Computed values

We ran r²SCAN+SOC on mobile electrons in NaBeAs [P63/mmc] and found that its (S²σ/τ)_max at T = 300 K subject to abs(S) ≥ 100 μV/K is 27 ×10¹⁰ W/(m K² s). We ran r²SCAN+SOC on mobile electrons in double perovskite Sr2InSbO6 and found that its Seebeck coefficient α for a doping density of 1e+18/cm³ at 900 K is -511 μV/K, its Seebeck coefficient α for a doping density of 1e+19/cm³ at 900 K is -315 μV/K and its Seebeck coefficient α for a doping density of 1e+20/cm³ at 900 K is -137 μV/K. We ran r2SCAN on monazite-type calcium selenate and found that its d_NN(Se–O) is 1.64 Å and its d_NN(Ca–O) is 2.40 Å. We ran r²SCAN+U on FeB4O7 [P21/m] (at T = 300 K) and found that its intragrain lattice thermal conductivity along a for a grain size of 100 nm is 6.9 W m⁻¹ K⁻¹, its b-axis lattice thermal conductivity of a single 100 nm grain is 9.3 W m⁻¹ K⁻¹ and its lattice thermal conductivity along the c axis within a single 100 nm grain is 7.1 W m⁻¹ K⁻¹.